Compound	Symmetry	Case	Functional	Remark	Result
Ag3Co3Fe2	P4mm, #99	+1.5% uniaxial strain along [001]	r²SCAN+rVV10	doubtful	spin polarization P close to the Fermi level -68.01 %
MoLa2N2O2	P-6m2, #187	at 2.5 GPa	DFT-r2SCAN	doubtful	spin polarization P close to the Fermi level 2.01 %
Pt3Fe2	I4/mmm, #139	on the lattice of Fe2Ni3	DFT-PBE	doubtful	spin polarization P close to the Fermi level 18.83 %
Ca2TiVO6	P4/mmm	-	DFT-r2SCAN	-	spin polarization P close to the Fermi level 99.69 %
AsVSe4	P-6m2, #187	-	DFT (LDA)	-	spin polarization P close to the Fermi level -20.20 %; highest spin moment of any atom 0.770 μB
C15b Ni5Hf	-	-3% uniaxial strain along [110]	DFT-PBE	doubtful	spin polarization P close to the Fermi level -12.91 %; highest spin moment of any atom 0.160 μB
RuCaO2Se	P4/mmm, #123	at 10 GPa	DFT-r2SCAN	doubtful	spin polarization P close to the Fermi level 31.56 %; highest spin moment of any atom 0.584 μB
V2Hf3N5	R-3m, #166	+3% uniaxial strain along [0001], other dimensions held	DFT-PBE	-	spin polarization P close to the Fermi level 23.26 %; axial stress under uniaxial loading (tensile positive) 11.66 GPa